Compound  Space group  System  Method  Remark  Result
aqueous cleavage of the Si-N bond of Si(OSi(OH)3)(OH)2-NHSiH3 (a cluster model of nitride with silica on it) by F⁻ with NH4⁺  -  with 3 extra water molecules treated explicitly, 1 mol L⁻¹ preassembled etchant, via an associative pathway  ωB97M-V/SMD//B3LYP-D4  this method missed its lab check  ΔGRC relative to isolated reactants (T = 25 °C) 2.0 kJ/mol; Gibbs energy of activation Δ‡G for TS1 measured from the isolated reactants (formation of the Si-F bond, 25 °C) 38.1 kJ/mol; ΔG(INT1, adduct) at 25 °C relative to separated reactants 10.5 kJ/mol; ΔG of TS2 vs. separated reactants (H transfer, 25 °C) 36.8 kJ/mol; G_rel of intermediate 2 (adduct, 25 °C, reference: reactants at infinite separation) 7.3 kJ/mol; ΔG(separated reactants → adduct IM3) at 25 °C 26.5 kJ/mol
the aqueous cleavage of the Ge-H bond of Ge(SiH3)3-H (a cluster model of SiGe) by OH⁻ with N(CH3)4⁺  -  3 further explicit waters, etchant at 1 mol/L, its parts already together, direct path with no adduct  r²SCAN-D4/SMD//B3LYP-D4  this method missed its lab check; the change with temperature is unreliable; rough, as its top isn't a saddle; ωB97M-V's barriers for Ge and SiGe are far above those from measured etch rates  log10 of the pseudo-first-order Eyring rate constant per bond in s⁻¹ at 80 °C and 1 mol/L preassociated etchant -6.3
gas-phase dissociation FeCpEt(CO)2 → FeCp(CO)2 + C2H5  -  -  B2GP-PLYP-D3(BJ)//ωB97X-D3(BJ)  not checked against measurements; spin-contaminated  BDE(0 K) 2.02 eV
indium gallium oxide (amorphous, 2 In per 1 Ga)  -  O atom (neighbours Ga at 1.85 Å (which has 4 O), In at 2.10 Å (5 O), In at 2.30 Å (5 O); 2.93 Å from the defect) at an O vacancy holding one H (charge -1; as H on metal; the missing O was bonded to 2 In and 2 Ga; nearest metals In at 1.9 Å, Ga at 2.1 Å, In at 2.2 Å, Ga at 2.3 Å and Ga at 3.4 Å)  LAK ΔSCF on r²SCAN geometries  not checked against measurements; a learned potential made the glass; it may ionize in a larger cell; metals trap two of the electrons, and in HSE06 such forms are almost never as stable as charge +1; includes a lasting rearrangement of the glass; without the cell's charged background, about 0.2 eV higher per unit of positive charge  O 1s core-level binding energy shift relative to the O average in the defect-free film -0.57 eV
indium zinc oxide (amorphous, 5 In per 1 Zn)  -  O atom (bonded to 4 In at 2.09 to 2.39 Å) (the lower in coupling of 2 such), pristine, quenched model 3  HSE06 on r²SCAN geometries  such values missed their lab check; a learned potential made the glass  ¹⁷O C_Q -2.16 MHz
reaction Si2Cl6* → 2 SiCl3* on Si-terminated PtSi(011) (axes b < a < c) precovered with 3.8 CH2CHCH2 per nm²  -  in-plane cell area 1.58 nm²  r²SCAN+rVV10//rev-vdW-DF2  the same calculation in rev-vdW-DF2 missed its lab check on clean surfaces' barriers; the barrier may be too low, as DFT didn't follow the whole path; DFT didn't follow the whole path  activation energy from the adsorbed reactant 1.50 eV; TS energy vs. gas-phase reactant 0.83 eV
monoclinic ZrO2  P21/c  Cr on Zr's site, charge -1, spin 3/2, about C1 symmetry, nucleus: Cr with 6 O at 1.93 to 2.23 Å, part of the defect and with the most spin  DD-PBE0 on HSE06 geometries  not checked against measurements  eQV_zz/h at the ⁵³Cr nucleus 6.37 MHz
Ti₂N  P4₂/mnm  anti-rutile-type structure, in tension along [100], other stresses relaxed  DFT-PBEsol  -  true stress at 1% tensile strain 1.87 GPa; true stress at 2.5% tensile strain 4.79 GPa; true stress at 5% tensile strain 9.69 GPa; true stress at 7.5% tensile strain 14.3 GPa; true stress at 10% tensile strain 18.5 GPa; true stress at 12.5% tensile strain 22.0 GPa
ZrB₂  P6/mmm  migration of the Pd interstitial  DFT-r2SCAN  -  Bader atomic charge of palladium in the transition-state configuration -0.75 e; transition-state palladium magnetic moment 0 Bohr magnetons; relaxation volume at the saddle point 26.1 Å^3; minimum Pd-B distance at the transition state 1.91 Å; minimum Pd-Zr distance at the transition state 2.26 Å
surface reaction cyclo[CH(O)CHCHCHCHCH](ads) → C₆H₆(ads) + O(ads) on Rh(100)  -  -  optB88-vdW//rev-vdW-DF2  not checked against measurements  energy of reaction with all species adsorbed separately -1.18 eV
reaction of adsorbed SiH₄ with adsorbed F to form adsorbed SiH₃ and HF on the Si-terminated (210) surface of HfSi (lattice constants b < c < a)  -  -  optB88-vdW//rev-vdW-DF2  the same calculation in rev-vdW-DF2 missed its lab check  E_act vs. separately adsorbed reactants 1.81 eV
GaAs  F-43m  interstitial Be at the As core of the 90° Shockley partial, Burgers vector 1/6⟨112⟩, line along ⟨110⟩, glide plane (111), core structure: glide set, with the double-period reconstruction, one defect per 16.0 Å of line  HSE06 on r²SCAN geometries  not checked against measurements  thermodynamically stable defect charge state at the core, midgap Fermi level -2 e; most stable charge state in the bulk with the Fermi level at mid-gap 2 e; charge transition level ε(+2/0) in the bulk, relative to the VBM 0.76 eV
α-cristobalite SiO₂(101) with a single-silanol surface concentration of 4.9 × 10¹⁴ cm⁻²  -  reaction Zn-O-H* + AlMe3 → Zn-O-AlMe2* + CH4 (next cycle's ligand exchange; following O-H* + ZnMe2 → O-ZnMe* + CH4 and then O-ZnMe* + H2O → O-Zn(OH)* + CH4; the grafted Zn is bonded to one O and one OH of the surface), in-plane supercell area of 1.63 nm²  RPBE//r²SCAN+rVV10  r2SCAN+rVV10 missed its lab check on barriers  activation energy Ea measured from the adsorbed state 1.15 eV; transition-state energy relative to the separated reactants 0.07 eV; transition-state energy relative to the adsorbed products 1.43 eV
In-doped GaSb (F-43m, 5.5×10²⁰ cm⁻³, 3.12% of Ga sites substituted)  -  periodic neutral dopants, pristine r2SCAN+rVV10 cell  DFT-r2SCAN  not checked against measurements  calculated bandgap variation arising from impurity-induced lattice strain alone -0.049 eV
outward H transport at the MnP-type RhSi(011) surface terminated by Si  -  axes b < a < c, the most weakly bound atom of an adsorbed layer of 10.1 H atoms/nm² (8 per cell), with the others left on the surface, from its most stable site 2.15 to 4.3 Å deep to that up to 2.15 Å deep, no tunneling  r²SCAN+rVV10 + harmonic transition-state theory on rescaled rev-vdW-DF2 geometries and vibrations  not checked against measurements  log₁₀ rate constant (s⁻¹) at 200 °C 9.3; log₁₀ rate constant (s⁻¹) at 300 °C 10.0; log₁₀ rate constant (s⁻¹) at 400 °C 10.5
a shorted capacitor of polar (Pca21) HfO2 (001) between Rh(111) electrodes  -  8 cation planes thick, fcc Rh strained to fit the film, abrupt single-domain model, polarization counted from cubic fluorite  LDA on r²SCAN+rVV10 geometries  not checked against measurements; the electrode is strained by up to 5.8%  electric field across the film thickness (negative when opposing the polarisation) 3.8 MV/cm
gallium zinc oxide (amorphous, 1 Ga per 1 Zn)  -  Zn atom (bonded to 5 O; 3.91 Å from the defect) at an O vacancy holding one H (charge -1; as H on metal; the missing O was bonded to 2 Ga and 2 Zn; nearest metals Ga at 1.7 Å, Zn at 2.1 Å, Ga at 2.3 Å, Zn at 2.4 Å and Zn at 2.8 Å)  DFT-r2SCAN  such values missed their lab check; a learned potential made the glass; it may ionize in a larger cell; metals trap two of the electrons  nuclear quadrupole coupling constant C_Q of ⁶⁷Zn 13.0 MHz; quadrupolar asymmetry 0.70
Pt/Ni(100) (single adatom)  -  -  RPBE  the same calculation in r2SCAN+rVV10 missed its lab check on barriers  lowest-barrier direction's hop activation energy 0.915 eV; barrier for replacement of a surface-layer atom by the adatom (exchange process) 1.064 eV
amorphous In-Ga-Zn oxide (In:Ga:Zn = 2:1:3)  -  O atom (of those within 4 Å) whose 1s level changes most at an O vacancy (charge 0)  LAK with a full core hole on r²SCAN geometries  such values missed their lab check; a learned potential made the glass; some sites may ionize in a larger cell; some sites include a lasting rearrangement of the glass  O K-edge XAS onset energy averaged over the 5 sites coordinated by 1 In, 1 Ga and 2 Zn (at a cross section of 0.25 Mb, broadened by 1 eV, aligned to the experimental ZnO peak) 531.91 eV; normalized first moment of the O K-edge absorption spectrum over 528–548 eV (1 eV broadening, calibrated to the measured ZnO peak, 27-site average) 538.43 eV; min E_centroid across 27 sites for O K-edge XAS (528–548 eV, 1 eV broadening, calibrated on the measured ZnO peak) 538.13 eV; max E_centroid across 27 sites for O K-edge XAS (528–548 eV, 1 eV broadening, calibrated on the measured ZnO peak) 539.06 eV; 1σ scatter in the centre of gravity of the oxygen K-edge absorption among 27 sites 0.21 eV; centroid of the O K-edge X-ray absorption spectrum from 528 to 548 eV, broadened by 1 eV, aligned to the experimental peak of ZnO and averaged over the 3 O sites coordinated by 2 In and 1 Ga 538.34 eV
a-InGaZnO (In:Ga:Zn = 1:3:2)  -  O atom (bonded to 2 Ga and 2 Zn; 3.13 Å from the defect) at an O vacancy holding two H (charge +2; as one H on metal and a hydroxyl; the missing O was bonded to 1 Ga and 3 Zn; nearest metals Zn at 1.8 Å, Zn at 1.9 Å, Ga at 2.2 Å, Zn at 2.9 Å and Ga at 3.3 Å)  HSE06 on r²SCAN geometries  such values missed their lab check; a learned potential made the glass  ¹⁷O C_Q 3.44 MHz
wurtzite AlN  P63mc  C on N's site next to Ca on Al's site, charge -1, spin 1/2, about C3v symmetry, nucleus: Al with 3 N at 1.89 to 1.90 Å and 1 C at 1.92 Å, 1.92 Å from the atom with the most spin, mean of 3 alike  PBEsol on HSE06 geometries  -  ²⁷Al CQ -5.90 MHz; spin density integrated over the atom's Voronoi cell 0.009 electrons
one Cl atom replacing one O atom in amorphous In-Ga-Zn oxide (In:Ga:Zn atomic ratio 3:1:1)  -  where the host O had one 1.87 Å bond to Ga and three bonds to In of 2.18, 2.25 and 2.30 Å  DD-PBE0  a learned potential made the glass; not checked against measurements; one site in one model  Fermi level, counted upwards from the conduction band minimum, at which the ion takes two electrons and parts into a neutral O vacancy and a distant ion (charge +1) 0.09 eV
near-interface N vacancy in Si₃N₄/GaN(11̄00)  -  5.2 Å deep in the a-Si₃N₄ layer measured from interface 2, bonded to 3 Si  DFT-HSE06  one site in one model; a metastable level; its rebonding leaves an atom further out short of a bond; this method missed its lab check; includes rebonding  mass-weighted structural difference between the equilibrium geometries in charge states +2 and +1 9.2 amu^½ Å
bare Ru(0001)  -  surface Ru atom (bonded to 9 Ru, and to C of the adsorbate; 0.1 Å above the adsorbate-free surface's top heavy atom) beside intact adsorbed 2,2,6,6-tetramethyl-3,5-heptanedione (enol), coverage 0.63 per nm²  r²SCAN ΔSCF on r²SCAN+rVV10 geometries  its lab check passed, but had no case like this  Ru 3d5/2 binding energy (referenced to the Fermi level, calibrated to one measured line) 279.55 eV; ΔEB(Ru 3d5/2) relative to the substrate line -0.45 eV; Ru 3d5/2 core-level shift excluding final-state screening, relative to the same line of the substrate -0.37 eV; final-state term of ΔEB(Ru 3d5/2) relative to the substrate peak -0.08 eV